First-principles data

r2SCAN ΔSCF on r2SCAN+rVV10 geometries run on bare amorphous InGaZnO4, surface Ga atom (bonded to 3 O; 1.3 Å below the adsorbate-free surface's top heavy atom) beside reacted AlMe2Cl (split into CH3AlCl (on O) and CH3 (on O)), coverage 0.86 per nm² (remark: its lab check passed, but had no case like this; one small patch, and a learned potential made the glass; other products may be lower) finished: Ga 2p3/2 BE shift from the substrate signal = 0.42 eV, initial-state Ga 2p3/2 chemical shift referenced to the substrate signal = 0.72 eV, Ga 2p3/2 final-state shift vs. the substrate line = -0.30 eV
r2SCAN ΔSCF on r2SCAN+rVV10 geometries run on α-cristobalite SiO2(101) with 4.9 single silanols per nm², Ga atom (in Cl3GaHHfO2; bonded to 2 O, and to 2 O of the surface) of the adsorbed product of the step Ga-O-H* + HfCl4 → Ga-O-HfCl3* + HCl (earlier: GaMe3 binds at O-H and loses Me as CH4, then H2O replaces the grafted group's Me with OH, releasing CH4 (twice)), coverage 0.61 per nm² (remark: not checked against measurements; the product may have lower forms) finished: XPS shift ΔEB of Ga 2p3/2 relative to Ga with 3 C neighbours in trimethylgallium vapour = 0.83 eV, initial-state part of the Ga 2p3/2 shift (relative to Ga bonded to 3 C in gaseous GaMe3) = 0.92 eV, final-state (screening) part of the Ga 2p3/2 shift (relative to Ga bonded to 3 C in gaseous GaMe3) = -0.09 eV
HSE06 ΔSCF on r2SCAN+rVV10 geometries run on adsorbate-free β-Ga2O3(010), surface Ga atom (bonded to 3 O, and to O of the adsorbate; 0.1 Å below the adsorbate-free surface's top heavy atom; Ga-O 1.76 to 1.87 Å, Ga-adsorbate O 1.92 Å) beside reacted acetic acid (split into C2H3O2 (on Ga) and H (on O)), θ = 0.73 nm⁻² (remark: its lab check passed, but had no case like this; the surface is metastable, as it has a lower form; other products may be lower) finished: Ga 2p3/2 BE shift from the substrate signal = -0.13 eV
r2SCAN ΔSCF on r2SCAN+rVV10 geometries run on GaN(0001) with 0.75 ML OH and 0.25 ML H2O together capping every top Ga atom, surface Ga atom (bonded to O and 3 N; 1.8 Å below the surface's top heavy atom; one of 12 alike) (remark: its lab check passed, but had no case like this; the slab has an unscreened polarization field; the surface is metastable, as it has a lower form; the slab's own field lowers the top's lines by roughly 0.2 eV against the substrate's) finished: Ga 2p3/2 BE shift from the substrate signal = -0.06 eV, initial-state Ga 2p3/2 chemical shift referenced to the substrate signal = -0.37 eV
r2SCAN ΔSCF on r2SCAN+rVV10 geometries run on bare α-Al2O3(0001), Ga atom (bonded to 3 C, and to O of the surface) of intact adsorbed GaEt3, coverage 0.73 per nm² (remark: not checked against measurements; at best metastable, as a reacted form is lower) finished: core-level Ga 2p3/2 binding-energy shift (relative to Ga bonded to 3 C in gaseous GaEt3) = -0.43 eV, initial-state part of the Ga 2p3/2 shift (relative to Ga bonded to 3 C in gaseous GaEt3) = 0.47 eV, final-state (screening) part of the Ga 2p3/2 shift (relative to Ga bonded to 3 C in gaseous GaEt3) = -0.90 eV